Simulation summary

- wurtzite GaN, Mn atom occupying a Ga lattice site neighboring a N self-interstitial, charge -1, spin 2, about Cs symmetry, nucleus: Ga with 4 N at 1.91 to 1.97 Å, 3.26 Å from the atom with the most spin: HSE06 ⁶⁹Ga quadrupole coupling constant -14.9 MHz, EFG asymmetry parameter η 0.18, site spin magnetisation (Voronoi-cell integration) 0.006 electrons, s contribution to the site's PAW-sphere spin magnetisation 0.001 electrons, net p-electron spin within the atom's projector augmented-wave sphere 0.003 electrons, d-projected spin magnetization within the atom's PAW sphere 0.002 electrons